{"formula": "GaAl3As4", "sg": "R3m", "case": "neutral V_Al (site 2 of 6), periodic cell with 48 atoms", "xc": "DFT (PBEsol)", "theoretical maximum gap around the Fermi energy [eV]": 0.695, "theoretical occupied-unoccupied gap [eV]": 0.000, "expt.": "undoped Ga0.25Al0.75As (alloy, F-43m): band gap = 2.0 eV (300 K, indirect, Schottky barrier photoresponse)"}